First-principles data

Formula, Symmetry, Case, Theory, Remark, Substitution energy [eV]
Sr2PtNSb, P4/mmm, "Ca substituting for Sr, 1 in 12", hybrid DFT (HSE06), -, 0.05
orthorhombic Pb6S5Se, No. 47, "P on the S site (site 3 of 3), sublattice concentration 1/10", MACE-MPA-0 (machine-learned potential), -, 1.59
tetragonal IrNi3, No. 123, "In on the Ir site, sublattice concentration 1/8", r²SCAN+rVV10, -, -0.13
orthorhombic CaMg4Rh, No. 51, "Ag on the Mg site (6-fold site), sublattice concentration 1/16", DFT (PBEsol), -, 0.00
LuAuAl, P31m, "Ga substituting for Al, 1 in 9", PET-OMat-S (machine-learned potential), -, 0.09
L12 TaRh3, -, "Ag on the Ta site, sublattice concentration 1/8", DFT (r2SCAN), -, 3.61
CaCu3S3, R-3, "Sr substituting for Ca, 1 in 8", OFR2, doubtful: it includes the strain energy of another functional's geometry, 0.10
monoclinic Mg5CuO6, No. 12, "Fe on the Cu site, sublattice concentration 1/4", r²SCAN+rVV10, -, -1.53
triclinic PbHfO3 (lead hafnium oxide), No. 2, "F on the O site (next to 3 Hf), sublattice concentration 1/18", DFT (PBEsol), doubtful: it relaxed to a cell whose proportions differ from the given one's by over 8%, 0.88
GeSb2Te4, R3m, "Se substituting for Ge, 1 in 4", r²SCAN+rVV10, doubtful, 0.80
MgCoGe, P4/nmm, "Rh substituting for Co, 1 in 8", DFT (r2SCAN), -, -0.94
Ti3InN, R-3m, "B substituting for N, 1 in 7", DFT (r2SCAN), -, 2.23